magnesium monoxide (No. 225), Li(Mg)-Ga(Mg) associate, q = +1, S = 1/2, approximate Cs symmetry by r2SCAN on HSE06 geometries (remark: HSE06, which gave the structure, may spread the hole too far) => net spin on all the Ga atoms 0.00 electrons, net spin on all the Li atoms 0.00 electrons, net spin on all the Mg atoms -0.03 electrons, net spin on all the O atoms 1.03 electrons
pristine copper (111) surface, one impact of a neutral 50 eV Ar atom, normal incidence, impact line 0.71 Å from one top Cu atom and 1.90 Å from another top Cu atom, slab at 0 K by r2SCAN+rVV10 on r2SCAN geometries (remark: not checked against measurements; one trajectory, not a mean) => lasting energy change (of the relaxed slab and whatever left it, at rest, over the untouched slab and the free projectile) 1.89 eV
Pt2Al3 intermetallic (No. 164), freestanding 2.99 nm thick membrane with (10-10) surface orientation, made, 25 atomic planes thick, aluminum outermost on each side by RPBE on rescaled r2SCAN geometries (remark: not checked against measurements) => excess energy over the bulk crystal (0 K, surplus atoms referred to Al metal) 0.078 eV/atom, excess energy per nominal surface area (0 K, surplus atoms referred to Al metal) 1.14 J/m²
gaseous AsFCl2, name: dichlorofluoroarsine by binary-encounter-Bethe (BEB) theory on G0W0 levels//ωB97X-D3(BJ) (remark: this method missed its lab check) => peak total electron-impact ionization cross section 10.9 Å²